Computed values

[hybrid DFT (HSE06)] silicon, rhenium interstitial (Re_i), charge 0, spin 1/2, about D2 symmetry, nucleus: Re with 10 Si at 2.45 to 2.73 Å, part of the defect and with the most spin (remark: sensitive to the k-mesh): integrated spin magnetization in the atom's Voronoi volume = 0.334 electrons, net s-electron spin within the atom's projector augmented-wave sphere = 0.004 electrons, net p-electron spin within the atom's projector augmented-wave sphere = 0.003 electrons, d-orbital spin population in the atom's PAW sphere = 0.319 electrons
[r2SCAN on HSE06 geometries] alpha-quartz SiO2 (P3221), C on Si's site next to Ge on Si's site, charge -1, spin 1/2, about C1 symmetry, nucleus: Si with 4 O at 1.58 to 1.63 Å, 3.25 Å from the atom with the most spin (remark: this charge is never the stable one): integrated spin magnetization in the atom's Voronoi volume = 0.006 electrons
[hybrid DFT (HSE06)] 4H-SiC (P63mc), N on C's site next to a vacancy of Si, 4H polytype, charge -1, spin 1, on the hexagonal site of C and the quasi-cubic site of Si, about Cs symmetry, nucleus: Si with 4 C at 1.84 to 1.90 Å, 1.84 Å from the atom with the most spin, mean of 2 alike: integrated spin magnetization in the atom's Voronoi volume = 0.015 electrons, net s-electron spin within the atom's projector augmented-wave sphere = -0.002 electrons, net p-electron spin within the atom's projector augmented-wave sphere = -0.004 electrons, d-orbital spin population in the atom's PAW sphere = 0.011 electrons
[DD-PBE0 on HSE06 geometries] β-silicon nitride (P6_3/m), platinum interstitial (Pt_i), charge +1, spin 1/2, about Ci symmetry, nucleus: Si with 4 N at 1.73 to 1.78 Å, 3.45 Å from the atom with the most spin, mean of 4 alike: integrated spin magnetization in the atom's Voronoi volume = 0.003 electrons
[hybrid DFT (HSE06)] monoclinic hafnium oxide, tantalum interstitial (Ta_i), charge -2, spin 1/2, about C1 symmetry, nucleus: Ta with 5 O at 2.12 to 2.22 Å and 3 Hf at 2.56 to 2.84 Å, part of the defect and with the most spin (remark: this charge is never the stable one): integrated spin magnetization in the atom's Voronoi volume = 0.505 electrons, net s-electron spin within the atom's projector augmented-wave sphere = 0.128 electrons, net p-electron spin within the atom's projector augmented-wave sphere = 0.003 electrons, d-orbital spin population in the atom's PAW sphere = 0.425 electrons, f-projected spin magnetization within the atom's PAW sphere = 0.001 electrons